DFT results

According to HSE06, near-interfacial V_O defect with one N atom added, a-HfO<sub>2</sub> on a-In<sub>3</sub>GaZn<sub>2</sub>O<sub>8</sub> (in the amorphous HfO<sub>2</sub>, 0.1 Å away from interface 1) (remark: one site in one model; includes a wider rearrangement of the stack; this method missed its lab check) has a +5/+4 trap level above the valence band edge of amorphous In<sub>3</sub>GaZn<sub>2</sub>O<sub>8</sub> of 1.52 eV and a +5/+1 trap level above the valence band edge of amorphous In<sub>3</sub>GaZn<sub>2</sub>O<sub>8</sub> of 1.58 eV.
According to r²SCAN, an O vacancy with added N near the interface of amorphous Al2O3 on amorphous In3GaZn2O8 (2.6 Å into the amorphous In3GaZn2O8 from interface 1) (remark: one site in one model; a metastable level in HSE06; the glass itself may hold the carrier; the defect moves or rebonds away from this site; includes a wider rearrangement of the stack; the same calculation in HSE06 missed its lab check) has a +3/+2 trap level above the valence band edge of amorphous In<sub>3</sub>GaZn<sub>2</sub>O<sub>8</sub> of 0.93 eV.